Computed values

Pb2 Se6 Tl2 U1 (C2/m) by r2SCAN+rVV10 -> n-type DOS effective mass 32 m₀, conduction-band effective DOS at room temperature 4.5e+21 per cm³, gap to the next-higher conduction band 0.24 eV, mh 1.6 m₀, hole density-of-states effective mass 5.5 m₀, hole effective density of states (Nv) at room temperature 3.2e+20 per cm³
Mg1 Rb1 S3 Sb1 (P21/m) by r2SCAN+rVV10 -> n-type DOS effective mass 1.4 m₀, conduction-band effective DOS at room temperature 4.2e+19 per cm³, gap to the next-higher conduction band 0.62 eV, mh 2.1 m₀, hole density-of-states effective mass 6.7 m₀, hole effective density of states (Nv) at room temperature 4.4e+20 per cm³
RbPuO(AsO4) (C2/c) by DFT-r2SCAN -> n-type DOS effective mass 9.0 m₀, conduction-band effective DOS at room temperature 6.8e+20 per cm³, splitting between the lowest CB and the next like-spin CB 0.14 eV, spin splitting between the conduction band edges 1.38 eV, mh 6.2 m₀, hole density-of-states effective mass 9.9 m₀
Lu2PoO2 (I4/mmm) by DFT-r2SCAN -> n-type DOS effective mass 2.8 m₀, conduction-band effective DOS at room temperature 1.2e+20 per cm³, gap to the next-higher conduction band 1.67 eV, mh 0.34 m₀, hole density-of-states effective mass 2.6 m₀, hole effective density of states (Nv) at room temperature 1.1e+20 per cm³
C16H15BrN2O (P-1) by r2SCAN+rVV10 -> n-type DOS effective mass 7.5 m₀, conduction-band effective DOS at room temperature 5.1e+20 per cm³, gap to the next-higher conduction band 0.01 eV, mh 6.2 m₀, hole density-of-states effective mass 7.3 m₀, hole effective density of states (Nv) at room temperature 4.9e+20 per cm³
rock salt CaTe by r2SCAN+rVV10 -> n-type DOS effective mass 0.95 m₀, conduction-band effective DOS at room temperature 2.3e+19 per cm³, gap to the next-higher conduction band 2.13 eV, mh 0.59 m₀, hole density-of-states effective mass 1.1 m₀, hole effective density of states (Nv) at room temperature 3e+19 per cm³
F6 Na2 Pb1 Sn1 (R3) by DFT-r2SCAN -> n-type DOS effective mass 1.6 m₀, conduction-band effective DOS at room temperature 4.9e+19 per cm³, gap to the next-higher conduction band 0.57 eV, mh 4.0 m₀, hole density-of-states effective mass 11 m₀, hole effective density of states (Nv) at room temperature 9e+20 per cm³
As1 K2 P2 (Fmmm) by r2SCAN+rVV10 -> n-type DOS effective mass 2.5 m₀, conduction-band effective DOS at room temperature 1e+20 per cm³, gap to the next-higher conduction band 0.09 eV, mh 0.71 m₀, hole density-of-states effective mass 0.79 m₀, hole effective density of states (Nv) at room temperature 1.8e+19 per cm³
C16H26Cl4N2O8Pt (P-1) by r2SCAN+rVV10 -> n-type DOS effective mass 5.9 m₀, conduction-band effective DOS at room temperature 3.6e+20 per cm³, gap to the next-higher conduction band 0.03 eV, mh 5.8 m₀, hole density-of-states effective mass 7.5 m₀, hole effective density of states (Nv) at room temperature 5.2e+20 per cm³
C12H14Cl2N6O4 (P-1) by r2SCAN+rVV10 -> n-type DOS effective mass 16 m₀, conduction-band effective DOS at room temperature 1.7e+21 per cm³, gap to the next-higher conduction band 0.06 eV, mh 40 m₀, hole density-of-states effective mass 16 m₀, hole effective density of states (Nv) at room temperature 1.6e+21 per cm³
Br8 Eu1 Fe2 (C2/m) by r2SCAN+U+rVV10 -> n-type DOS effective mass 5.3 m₀, conduction-band effective DOS at room temperature 3.1e+20 per cm³, splitting between the lowest CB and the next like-spin CB 0.21 eV, mh 23 m₀, hole density-of-states effective mass 11 m₀, hole effective density of states (Nv) at room temperature 9.7e+20 per cm³
Sr3Pd2O6 (C2/c) by DFT-r2SCAN -> n-type DOS effective mass 13 m₀, conduction-band effective DOS at room temperature 1.2e+21 per cm³, gap to the next-higher conduction band 0.00 eV, mh 7.6 m₀, hole density-of-states effective mass 7.4 m₀, hole effective density of states (Nv) at room temperature 5e+20 per cm³